| crystal | symmetry | case | lab value | theory | remark | result |
|---|---|---|---|---|---|---|
| hexagonal cobalt(II) selenide | P63/mmc | - | a = 3.62, c = 5.29 Å (NiAs type (B8)), density 7.647 g/cm³ (B8) | DFT (PBEsol) | - | unit cell dimension a 3.551 angstrom; lattice parameter c 5.104 angstrom; density 8.219 g cm⁻³; nearest-neighbor distance averaged over all atoms 2.415 angstrom; closest atom–atom distance 2.415 angstrom |
| Ge9Sn | R3m | neutral Ge vacancy (site 5 of 9), 30-atom cell, Sn-rich | - | r2SCAN meta-GGA | doubtful: it includes the strain energy of another functional's geometry | E_form 3.02 eV |
| monoclinic Sn2Ge2S3Te | Pm | - | - | rev-vdW-DF2 | - | mean layer spacing 10.88 angstrom |
| tetragonal Sc2PBrCl2 | P4/mmm | - | - | DFT-LDA | - | computed energy band gap 0.00 eV |
| NaLi2H3 | P-3m1 | (10-10) surface, 5.3 Å film | - | DFT-LDA | - | computed energy band gap 2.52 eV |
| tetragonal Ge5SiN8 | I-4 | - | - | DFT (PBEsol) | - | bulk modulus B 204 GPa |
| NaCl-type tin antimonide | - | substitutional As on the Sn site (AsSn), 1/16 substitution | - | DFT (PBEsol) | - | DOS within ~0.4 eV of EF 0.471 states/eV per atom |
| trigonal Al4Se3S | P3m1 | neutral interstitial Cu (Cu_i), 32-site supercell, all Δμ = 0 relative to the elemental phases | - | PBE+D3 | doubtful: it includes the strain energy of another functional's geometry | E_form 1.17 eV |